Computed values

formula & symmetry & case & functional & remark & result \\
\hline
amorphous mixed oxide of indium, gallium and zinc in the atomic proportions 3:2:1 & - & In atom (with a share of the trapped electrons; neighbours O at 2.25, 2.30, 2.31, 2.34 and 2.44 Å; nearest metal In at 3.09 Å; 3.0 Å from the defect) at interstitial H (charge -1; as a hydroxyl; nearest metals Ga at 2.5 Å, In at 2.7 Å, In at 2.9 Å, In at 2.9 Å and In at 3.0 Å) & HSE06 on r2SCAN geometries & such values missed their lab check, which had only other elements; a learned potential made the glass; it may ionize in a larger cell; metals trap two of the electrons, and in HSE06 such forms are almost never as stable as charge +1; includes a lasting rearrangement of the glass & ¹¹⁵In quadrupolar coupling constant C_Q -217 MHz; electric field gradient asymmetry parameter 0.76 \\
Ga(OH)$_{2}$(H$_{2}$O)–NHGa(OH)$_{2}$(H$_{2}$O) molecule in water & - & starting structure, before any attack on the bond at the dash & ωB97M-V/SMD//B3LYP-D4 & - & Wiberg bond index (WBI) for the Ga-N bond to the departing group 0.54; IAO-derived charge of the gallium center 1.39 e; charge of the departing N atom in the intrinsic atomic orbital basis -0.96 e; HOMO eigenvalue -10.765 eV; LUMO level (possibly a diffuse orbital) 0.337 eV \\
second intermediate in the aqueous cleavage of the Si-O bond of Si(OSiH$_{3}$)(OH)$_{2}$-OSiH$_{3}$ (a cluster model of SiO$_{2}$) by water & - & 4 further explicit waters, in pure water, associative path; at this point: adduct & ωB97M-V/SMD//B3LYP-D4 & - & Wiberg bond index (WBI) for the Si-O bond to the departing group 0.50; IAO-derived charge of the silicon center 1.85 e; charge of the departing O atom in the intrinsic atomic orbital basis -1.01 e \\
an O vacancy near the interface of orthorhombic HfO2(100) on amorphous SiO2 & - & 1.8 Å into the orthorhombic HfO2 from interface 2, at a site bonded to 3 Hf & r²SCAN & one site in one model; not converged with the cell's size; the same calculation in HSE06 missed its lab check & (+2/+1) charge transition level above the VBM of orthorhombic HfO$_{2}$ 3.16 eV; (+1/0) charge transition level above the VBM of orthorhombic HfO$_{2}$ 3.29 eV; (0/-2) charge transition level above the VBM of orthorhombic HfO$_{2}$ 4.26 eV \\
zirconium silicate & I4$_{1}$/amd, No. 141 & P replacing Si, total spin moment of 1 μB in the 0 charge state and 0 μB in the -1 charge state, with a metastable structure in the 0 charge state & r2SCAN + one-dimensional multiphonon theory with HSE06 coupling & one charge is never the lowest (negative U); it has rearranged away from the named sites; a lower electronic state was found; one vibration describes it poorly; other routes probably dominate; such values missed their lab check badly, and real capture can be far faster & σ$_{p}$(T = 300 K) for direct multiphonon capture of a hole at a defect of charge -1 5.3e-20 cm² \\
wurtzite InN & P63mc & Y on In's site, neutral & r²SCAN & - & Y–N distance to the 3 nearest N neighbors 2.24 angstrom; longitudinal force constant Φ$_{L}$(Y–N) for the 3 N atoms nearest to Y 7.7 eV/Å²; interatomic distance r(Y–N) to the 4th closest N atom 2.25 angstrom; Y–N stretching force constant for the 4th nearest N atom 7.0 eV/Å² \\
amorphous mixed oxide of indium, gallium and zinc in the atomic proportions 1:3:2 & - & Ga atom (bonded to 5 O; 3.73 Å from the defect) at an O vacancy with one H 2.5 Å away (charge -1; as H on metal; the missing O was bonded to 2 In, 1 Ga and 1 Zn; the metals nearest to the vacant site are In at 1.8 Å, In at 1.9 Å, Ga at 2.3 Å, Zn at 2.5 Å and Zn at 3.7 Å) & LAK on r2SCAN geometries & such values missed their lab check; a learned potential made the glass; metals trap two of the electrons, and in HSE06 such forms are almost never as stable as charge +1 & nuclear quadrupole coupling constant C_Q of ⁷¹Ga 19.4 MHz \\
the reaction CH2CHC* + O* → CHCHC* + OH* on Pt(111) & - & - & optB88-vdW//rev-vdW-DF2 & not checked against measurements & ΔE of reaction with adsorbates at infinite separation 0.46 eV \\
Al$_{2}$La in the amorphous state & - & structure obtained by quenching the liquid & r2SCAN on PBEsol geometries & a learned potential made the glass & total DOS per atom at the Fermi energy 0.58 states/(eV atom); energy above the Fd-3m crystal 0.229 eV/atom \\
AlTi$_{2}$C & P6$_{3}$/mmc, No. 194 & V_Ti–N complex, N coordinated by 2 Al and 2 Ti, one Al atom displaced from its own site onto the Ti sublattice & r²SCAN & - & Bader charge on N -2.04 e; V$_{Bader}$(N) 17.9 Å³ \\
a single Pd adatom on monolayer 1T-PtS2 & - & - & PBEsol & the same calculation in r2SCAN+rVV10 missed its lab check on metal adatoms & ΔE$_{ads}$ from the free atom (negative = exothermic) -2.828 eV \\
4H-silicon carbide & - & interstitial H atom complexed with Be replacing Si, 4H polytype, charge 0, spin 1/2, on the quasi-cubic site of Si, about C1 symmetry, nucleus: Si with 4 C at 1.86 to 1.90 Å, 1.86 Å from the atom with the most spin & r2SCAN on HSE06 geometries & the isotropic part lacks core polarization & isotropic hyperfine interaction with the ²⁹Si nucleus 16.1 MHz; A$_{dip}$(²⁹Si) (A∥ = A$_{iso}$ + 2A_dip) 0.32 MHz \\
amorphous mixed oxide of indium, gallium and zinc in the atomic proportions 2:3:1 & - & Ga atom (neighbours O at 1.84, 1.84 and 1.86 Å; H at 1.67 Å; nearest metal Ga at 3.01 Å; 1.67 Å from the defect) at interstitial H (charge -1; as H on metal; nearest metals Ga at 1.7 Å, Zn at 1.7 Å, Ga at 2.5 Å, In at 3.5 Å and In at 3.6 Å) & HSE06 on r2SCAN geometries & such values missed their lab check; a learned potential made the glass; usually not the lowest form at this charge; includes a lasting rearrangement of the glass & nuclear quadrupole coupling constant C_Q of ⁷¹Ga -22.5 MHz; electric field gradient asymmetry parameter 0.70 \\
Si$_{3}$N$_{4}$(0001) (β phase, OH coverage: 6.0 nm⁻², NH coverage: 6.0 nm⁻²) & - & one impact of a neutral 50 eV Ar atom, perpendicular incidence, aimed 0.1 Å off the highest Si atom, path 0.96 Å from O (1.2 Å above the top) and 1.84 Å from H (1.1 Å above the top), substrate at 0 K & r²SCAN & not checked against measurements; one trajectory, not a mean & lasting change in total energy on going from the undisturbed target and free incident particle to the relaxed target plus any departed particles at rest 4.17 eV \\
CH$_{3}$CC adsorbate on D0₂₃-type ZrAl$_{3}$(110), Al termination & - & - & optB88-vdW//rev-vdW-DF2 & the same calculation in rev-vdW-DF2 missed its lab check & energy of formation from CH$_{4}$(g) and H$_{2}$(g) 3.44 eV \\
amorphous Na2Si2O5 & - & one N2 molecule, at one cell's bottleneck, in a ring of 2 Na, 4 Si and 6 O atoms, centred 2.23 Å from the nearest atom of the undisturbed glass, closest contact N to Na 2.44 Å & transition-state theory on r2SCAN+rVV10 & not checked against measurements; a learned potential made the glass; uncertain by an order of magnitude or more; a real film may be far more permeable & log10 of that cell's dilute-gas permeability in mol/(m s Pa) at 25 °C -36.9; log10 of that cell's dilute-gas permeability in mol/(m s Pa) at 200 °C -28.9; log10 of that cell's dilute-gas permeability in mol/(m s Pa) at 400 °C -24.7 \\
SnF4(001) & - & reaction Sn* + 4 F* + 3 NH3(g) → Sn vacancy + SnF(NH2)3(g) + 3 HF(g) at a top Sn atom (originally bonded to 6 F), 1.65 nm² cell & r2SCAN+rVV10 & this method missed its lab check on which materials etch & overall reaction energy per removed atom 6.04 eV \\
single Cl adatom on bare rutile TiO2(110) & - & - & transition-state theory on rev-vdW-DF2 with r2SCAN+rVV10's prefactor & the same calculation in r2SCAN+rVV10 missed its lab check on barriers; depends on the slab's thickness & per-path rate constant for hopping in the direction with the second-lowest barrier at 25 °C 0.00060 s⁻¹; per-path rate constant for hopping in the direction with the second-lowest barrier at 100 °C 0.83 s⁻¹; per-path rate constant for hopping in the direction with the second-lowest barrier at 250 °C 3200 s⁻¹; per-path rate constant for hopping in the direction with the second-lowest barrier at 400 °C 310000 s⁻¹ \\
a-In-Zn-O (cation ratio In:Zn = 1:2) & - & O atom (neighbours Zn at 1.88 Å (which has 3 O), Zn at 1.99 Å (4 O), Zn at 2.14 Å (4 O), In at 2.20 Å (6 O); 3.05 Å from the defect) at an O vacancy (charge +2; the missing O was bonded to 4 Zn; nearest metals Zn at 2.0 Å, Zn at 2.1 Å, Zn at 2.3 Å, Zn at 2.5 Å and Zn at 3.5 Å), spectral broadening 1 eV, measured ZnO peak used as the energy calibration standard & r2SCAN with a full core hole & such values missed their lab check; a learned potential made the glass; includes a lasting rearrangement of the glass & O K-edge absorption onset at a cross section of 0.25 Mb 531.52 eV; centroid energy of the O K-edge absorption spectrum between 528 and 548 eV 538.39 eV; O K-edge NEXAFS peak position (1st of 2) 534.7 eV; E$_{peak}$ (O K-edge XAS, 2nd of 2 peaks) 538.8 eV \\
the first transition state in the aqueous cleavage of the Si-O bond of SiF3-OSiH3 (a cluster model of SiO2) by acid hydrolysis with H3O⁺ & - & 1 further explicit water, etchant at 1 mol/L, associative path; at this point: Si-O forms & B3LYP-D4/C-PCM & - & Si(central)–O(leaving) bond length 1.634 angstrom; imag. freq. (abs. value) 200 1/cm; d(Si–O) of the forming bond 2.227 angstrom; ∠(forming bond, bond to LG) 83 deg \\
reaction HfH(cyclo[CCHCHCHCH])Cp(NH)Cl* → Hf(cyclo[CCHCHCHCH])Cp(NH)Cl* + H* on Hf/N-terminated HfN(100) & - & - & RPBE//rev-vdW-DF2 & the saddle has no imaginary mode on a rigid slab & activation energy (E$_{a}$) relative to the adsorbed reactant state 1.01 eV \\
the reaction Si3H8* → SiH3SiH2* + SiH3* on Ru/Si-terminated CsCl-type RuSi(110) precovered with 6.2 CO per nm² & - & 0.97 nm² cell & harmonic transition-state theory on optB88-vdW//rev-vdW-DF2 & the same calculation in rev-vdW-DF2 missed its lab check on clean surfaces' barriers; it may split as it lands; the barrier may be too high, as the path starts above the reactants' lowest state; the saddle has no imaginary mode on a rigid slab; the surface itself rearranges & log10(k$_{f}$/s⁻¹) at 200 °C 1.4; log10(k$_{f}$/s⁻¹) at 300 °C 3.3; log10(k$_{f}$/s⁻¹) at 400 °C 4.6 \\
silicon carbodiimide nitride & Aea2, No. 41 & interstitial Ta atom & r2SCAN with HSE06 band edges + a polaron self-interaction correction & a lower state may be missing; spin-orbit coupling matters here, and is left out; less sure for a partly filled d or f shell; the host's gap may be too narrow & acceptor ionization energy (0/1-) 3.02 eV; acceptor level (0/1-) below E$_{c}$ 2.76 eV \\
m-hafnium oxide & - & Ta replacing Hf complexed with Ba replacing Hf, spin magnetic moments of 1 and 2 μB in charge states -2 and -3, respectively & HISS & the spin is unsure; the pair isn't bound at some charges & configuration-coordinate difference ΔQ between the q = -2 and q = -3 equilibrium geometries 1.74 amu^½ Å; largest shift in atomic position between the relaxed -2 and -3 charge states 0.09 angstrom \\
clean monoclinic ZrO$_{2}$($\bar{1}$11) & - & reaction Ti(OiPr)4 → Ti(OiPr)3* + OiPr* (dissociative adsorption), 1.33 nm² supercell & r2SCAN+rVV10 & - & zero-point vibrational energy (ZPVE) correction to the adsorption energy prior to reaction 0.02 eV; ZPE correction to the reaction energy, separated reactants to product 0.00 eV \\
N replacing O near the interface of SiO$_{2}$ on the polar GaN surfaces & - & depth 5.8 Å in a-SiO$_{2}$ from interface 1 with the Ga face (0001) of GaN, site with 2 Si neighbours & r²SCAN & one site in one model; the same calculation in HSE06 missed its lab check & E$_{t}$ − E$_{v}$ (0/-1), GaN 2.10 eV \\
amorphous phase of Hf$_{2}$Si$_{2}$O$_{5}$N$_{2}$ & - & reaction Si-O + HBr → Si-Br + H-O of one molecule with one Si-O bond, reactant complex, for one Si–O bond (1.61 Å, Si–O–Si angle 176°) chosen for a low-lying TS, with 3 O and 1 N around the attacked Si and 2 Si around the leaving O & r2SCAN+rVV10 & a learned potential made the glass; other bonds change too & atoms-in-molecules (AIM) charge on the Si undergoing attack 3.22 e; AIM charge on the departing oxygen atom -1.65 e; AIM charge on the bromine atom from the reactant molecule -0.19 e; transferred-H Bader charge 0.22 e \\
surface reaction SiH$_{4}$(ads) + Br(ads) → SiH$_{3}$(ads) + HBr(ads) on Si-terminated hexagonal MoSi$_{2}$(10$\bar{1}$1) & - & - & rev-vdW-DF2 & this method missed its lab check; the surface itself rearranges & reaction barrier referenced to the separately adsorbed reactants 1.73 eV \\
TiSi2 & Fddd & Cd migration by the vacancy mechanism, on Si's site, paired with a vacancy of Si, axes a < b < c, rich limits set by the pure elements or spontaneous vacancies, ignoring other compounds & r²SCAN & this method missed its lab check; diffusion in real samples may be far faster & E$_{a}$ for diffusion, equilibrium c$_{v}$, Ti-rich 2.09 eV; E$_{a}$ for diffusion, equilibrium c$_{v}$, Si-rich 2.88 eV \\
alpha-alumina & - & Mn replacing Al, charge +1, spin 3/2, about C3 symmetry, nucleus: Al with 6 O at 1.85 to 1.96 Å, 3.28 Å from the atom with the most spin, mean of 3 alike & HSE06 & - & N↑ − N↓ in the atom's Voronoi cell 0.003 electrons; l = 0 projected spin population in the atom's PAW sphere 0.001 electrons; p contribution to the site's PAW-sphere spin magnetisation 0.001 electrons; d-projected spin magnetization within the atom's PAW sphere 0.001 electrons \\
CH$_{3}$CHCH$_{2}$(ads) on Mo$_{5}$Si$_{3}$(110) with Si termination & - & - & rev-vdW-DF2 & - & shortest C–Si bond length between adsorbate and surface 1.92 angstrom; intra-adsorbate C–H bond length 1.10 angstrom; longest C–C bond in the adsorbed species 1.55 angstrom \\
bixbyite In2O3 & Ia-3 & N on O's site next to a vacancy of In, charge +1, spin 1/2, on the In site with 6 O at a mean 2.19 Å, about C1 symmetry, nucleus: In with 6 O at 2.12 to 2.30 Å, 3.04 Å from the atom with the most spin & PBEsol on HSE06 geometries & this charge is never the stable one & quadrupolar coupling constant C$_{Q}$ of ¹¹⁵In 192 MHz; N↑ − N↓ in the atom's Voronoi cell 0.009 electrons \\